{"formula": "Bi6Sb2AsPO8Cl2", "sg": "P1", "xc": "DFT (PBE)", "remark": "doubtful", "harmonic mean of the directional hole effective masses [m₀]": 1.109}
{"formula": "Cs2Pb2I5Br", "sg": "I4/mmm", "xc": "PBE+D3(BJ)", "harmonic mean of the directional hole effective masses [m₀]": 0.145}
{"formula": "In5GaSe5S", "sg": "Cm", "case": "sheet, 2 layers", "xc": "DFT-LDA", "harmonic mean of the directional hole effective masses [m₀]": 2.255}
{"formula": "Ta2VNbO10", "sg": "Amm2", "xc": "WC", "remark": "doubtful", "harmonic mean of the directional hole effective masses [m₀]": 2.727}
{"formula": "InGaSe2", "sg": "P-3m1", "xc": "PBE+D3(BJ)", "harmonic mean of the directional hole effective masses [m₀]": 0.135}
{"formula": "MgCd2ZnSe4", "sg": "I-4", "xc": "DFT (PBEsol)", "harmonic mean of the directional hole effective masses [m₀]": 0.256, "polycrystalline shear modulus in the Voigt-Reuss-Hill approximation [GPa]": 17.74, "modulus of elasticity (Hill average) [GPa]": 47.92, "elastic stiffness constant C11 [GPa]": 67.39, "elastic stiffness constant C12 [GPa]": 46.65, "elastic stiffness constant C13 [GPa]": 46.50}
{"formula": "K4AgAuAs2", "sg": "C2/m", "xc": "DFT (PBEsol)", "harmonic mean of the directional hole effective masses [m₀]": 1.573, "polycrystalline shear modulus in the Voigt-Reuss-Hill approximation [GPa]": 11.74, "modulus of elasticity (Hill average) [GPa]": 30.18, "Γ-point frequency of the computational cell's topmost phonon branch [cm^-1]": 223.7}
{"formula": "Cd4ZnTe5", "sg": "Imm2", "xc": "DFT (PBE)", "harmonic mean of the directional hole effective masses [m₀]": 0.143, "polycrystalline shear modulus in the Voigt-Reuss-Hill approximation [GPa]": 14.72, "modulus of elasticity (Hill average) [GPa]": 38.92}
{"formula": "SrCaPbTiO6", "sg": "I-4", "xc": "LDA+U", "remark": "doubtful", "harmonic mean of the directional hole effective masses [m₀]": 3.661}
{"formula": "GeS2", "sg": "P42/nmc", "case": "ultrathin sheet, 3 ML", "xc": "PBEsol+D3", "harmonic mean of the directional hole effective masses [m₀]": 0.677}
{"formula": "HfSSe", "sg": "Cm", "case": "ultrathin sheet, 1-layer slab", "xc": "GLLB-SC", "harmonic mean of the directional hole effective masses [m₀]": 0.250}
{"formula": "TiSn2S6", "sg": "C2/m", "case": "ultrathin sheet, 2 ML", "xc": "r2SCAN+D3(BJ)", "harmonic mean of the directional hole effective masses [m₀]": 0.337}
{"formula": "B-Ta2O5", "sg": "C2/c", "xc": "WC", "harmonic mean of the directional hole effective masses [m₀]": 3.760}
{"formula": "Li8Ge2SO7", "sg": "Pm", "xc": "DFT (PBE)", "remark": "doubtful", "harmonic mean of the directional hole effective masses [m₀]": 1.657}
{"formula": "TiO2", "sg": "P6222", "xc": "DFT (PBE)", "remark": "doubtful", "harmonic mean of the directional hole effective masses [m₀]": 1.723, "expt.": "TiO2 (anatase, I41/amd): hole mass 0.8 m_e"}
{"formula": "Hf2N2S", "sg": "P63/mmc", "xc": "DFT (PBE)", "harmonic mean of the directional hole effective masses [m₀]": 0.433, "polycrystalline shear modulus in the Voigt-Reuss-Hill approximation [GPa]": 73.44, "modulus of elasticity (Hill average) [GPa]": 192.7, "elastic stiffness constant C11 [GPa]": 283.2, "elastic stiffness constant C12 [GPa]": 158.3}